a-SiO2 with a free-OH surface coverage of 1.4 groups/nm², etch step (*O)SiF3 + HF(g) → *OH + SiF4(g) (HF breaking the last Si-O back bond, with a neighbouring group of the surface as the proton's relay; once the site has reacted with 2 HF), scission of the 1.59 Å bond at the Si with starting bonds Si-F 1.56, 1.57, 1.58 Å and Si-O 1.59 Å, in-plane cell area 1.45 nm² by rev-vdW-DF2//r2SCAN+rVV10 (remark: r2SCAN+rVV10 missed its lab check on barriers; a higher saddle may lie on the way; one patch of a glass that a learned potential made; one site of one small amorphous model; the saddle covers only a later part of the step; the surface is metastable, as it has a lower form) => forward barrier from the adsorbed state 1.69 eV, ΔE‡ measured from the separated reactants 1.27 eV